Simulation summary

Q: What does r2SCAN give for orthorhombic NaGaF₄ (Pnma, #62) (no spin)?
A: The V/N is 12 Å³ per atom.

Task: estimate the r2SCAN result for Gd7Ti5O20 (Pm).
Answer: formation energy per atom -3.6 eV atom⁻¹

Task: estimate the RPBE result for the (001) surface of Rh7Au5Be10 (Amm2).
Answer: DFT (RPBE) adsorption energy for H* 0.10 eV

Task: estimate the r2SCAN result for tetragonal Rh₆PdHg₃Ga₆ (P4/mmm, #123).
Answer: ρ 11.70 g/cm3, formation energy ΔE_cp relative to the most competing phases 65 meV/atom, cohesive energy per atom 3.97 eV atom⁻¹ and DOS at E_F 0.28 per eV per atom

Q: What does r2SCAN give for TaVN (P4/nmm)?
A: The total magnetic moment per atom is 0.0 μB per atom.

Task: estimate the r²SCANh result for Pb16PdZr3Ti12O48 (P4mm).
Answer: V/N 13 Å³ per atom

Task: estimate the a search for hops corrected in HSE06 (with a learned potential, which alone relaxed some or all structures) result for monoclinic thallium tungstate (C2, #5) (ion: Tl, by: vacancy, directions: 1).
Answer: activation energy for thallium migration by the vacancy mechanism along the most favourable path, calculated with HSE06 0.44 eV

Task: estimate the the study of a defect (r²SCAN, against HSE06's band edges) result for interstitial H in Cu2CdSiS4 (I-42m).
Answer: formation energy of the defect with the Fermi level at mid-gap, under growth conditions that favour it 1.91 eV

Task: estimate the r2SCAN result for tetragonal Ti₂Re₂Rh₂AlSi₂ (I4/mmm, #139).
Answer: total magnetic moment per atom 0.0 μB per atom

Q: What does r2SCAN give for TaCoNi2 (Pmmn)?
A: The formation energy per atom is -0.3 eV atom⁻¹.

Task: estimate the r²SCAN+rVV10 result for InHf2S4 (P2/m).
Answer: ρ 5.92 g/cm3, formation energy ΔE_cp relative to the most competing phases 67 meV/atom, cohesive energy per atom 5.53 eV atom⁻¹ and DOS at E_F 0.33 per eV per atom

Task: estimate the r2SCAN result for hexagonal ThNi₂Ir₃ (P6/mmm, #191).
Answer: average formation energy E_f for a vacancy set 2.19 eV